r²SCAN predicts that gallium replacing indium adjacent to the oxygen self-interstitial in bixbyite In<sub>2</sub>O<sub>3</sub> (space group No. 206) (energetically preferred configuration in each charge state) (remark: the supercell may bias an open shell's anisotropy; not checked against measurements) has a minimum dE_f/dε over defect orientations for biaxial tensile strain in the (001) plane, q = +1, E<sub>F</sub> at the VBM of -31 meV/%, a biaxial strain coefficient of the defect formation energy ((001) plane, tensile positive), highest value over all orientations, charge state +1, Fermi energy at the valence-band edge of 26 meV/%, a rate of change of the formation energy with uniaxial-stress tensile strain along [110], q = +1, Fermi energy at the valence band edge, lowest value over orientations of -57 meV/% and an upper limit over orientations of the formation energy vs. tensile strain slope, uniaxial stress along [110], charge +1, Fermi energy at the valence band edge of 36 meV/%.
HSEsol gives hafnium replacing aluminum adjacent to magnesium replacing aluminum in theta-Al<sub>2</sub>O<sub>3</sub> (energetically preferred configuration in each charge state) (remark: the supercell may bias an open shell's anisotropy; not checked against measurements) a dE_f/dε_∥ ((001) biaxial strain, tension positive, charge state +1, E<sub>F</sub> = E<sub>VBM</sub>) of -314 meV/% and a rate of change of formation energy with axial tensile strain, stress applied along [100] only, charge +1, electron chemical potential at the valence band maximum of -76 meV/%.
HSE gives Si on Zr's site next to Si on Zr's site in monoclinic ZrO2 (space group P21/c) (in its lowest form at each charge) (remark: the supercell may bias an open shell's anisotropy; not checked against measurements) a dE_f/dε_∥ ((001) biaxial strain, tension positive, charge state +1, E<sub>F</sub> = E<sub>VBM</sub>) of 323 meV/% and a rate of change of formation energy with axial tensile strain, stress applied along [100] only, charge +1, electron chemical potential at the valence band maximum of 134 meV/%.
HSE predicts that tantalum replacing hafnium adjacent to hydrogen in an interstitial position in monoclinic HfO<sub>2</sub> (space group No. 14) (energetically preferred configuration in each charge state) (remark: the supercell may bias an open shell's anisotropy; not checked against measurements) has a dE_f/dε_∥ ((001) biaxial strain, tension positive, charge state -1, E<sub>F</sub> = E<sub>VBM</sub>) of -96 meV/% and a rate of change of formation energy with axial tensile strain, stress applied along [100] only, charge -1, electron chemical potential at the valence band maximum of -61 meV/%.
HSE predicts that calcium replacing yttrium adjacent to hydrogen in an interstitial position in bixbyite Y<sub>2</sub>O<sub>3</sub> (energetically preferred configuration in each charge state) (remark: the supercell may bias an open shell's anisotropy; not checked against measurements) has a minimum dE_f/dε over defect orientations for biaxial tensile strain in the (001) plane, q = +1, E<sub>F</sub> at the VBM of -97 meV/%, a biaxial strain coefficient of the defect formation energy ((001) plane, tensile positive), highest value over all orientations, charge state +1, Fermi energy at the valence-band edge of 10 meV/%, a rate of change of the formation energy with uniaxial-stress tensile strain along [110], q = +1, Fermi energy at the valence band edge, lowest value over orientations of -51 meV/% and an upper limit over orientations of the formation energy vs. tensile strain slope, uniaxial stress along [110], charge +1, Fermi energy at the valence band edge of 4 meV/%.
HSE gives hafnium replacing lanthanum adjacent to a missing oxygen atom in hexagonal La<sub>2</sub>O<sub>3</sub> (space group No. 164) (energetically preferred configuration in each charge state) (remark: not checked against measurements) a dE_f/dε_∥ ((001) biaxial strain, tension positive, charge state +3, E<sub>F</sub> = E<sub>VBM</sub>) of 155 meV/%, a rate of change of the formation energy with uniaxial-stress tensile strain along [100], q = +3, Fermi energy at the valence band edge, lowest value over orientations of 24 meV/% and an upper limit over orientations of the formation energy vs. tensile strain slope, uniaxial stress along [100], charge +3, Fermi energy at the valence band edge of 30 meV/%.
r²SCAN predicts that Ge on Si's site next to N on O's site in α-quartz SiO2 (space group P3221) (in its lowest form at each charge) (remark: the supercell may bias an open shell's anisotropy; not checked against measurements) has a formation energy sensitivity to equibiaxial tensile strain in the (001) plane for the defect with charge 0, ∂E<sub>form</sub>/∂ε of -24 meV/%, a strain sensitivity of the defect formation energy under [100] uniaxial tensile stress, signed minimum over orientations (q = 0) of -24 meV/% and a maximum ∂E<sub>form</sub>/∂ε over orientations, uniaxial tension along [100] with lateral relaxation, charge state 0 of -3 meV/%.
r²SCAN gives rhodium replacing germanium in rutile GeO<sub>2</sub> (energetically preferred configuration in each charge state) (remark: the supercell may bias an open shell's anisotropy; not checked against measurements) a dE_f/dε_∥ ((001) biaxial strain, tension positive, charge state +1, E<sub>F</sub> = E<sub>VBM</sub>) of -37 meV/% and a rate of change of formation energy with axial tensile strain, stress applied along [100] only, charge +1, electron chemical potential at the valence band maximum of -10 meV/%.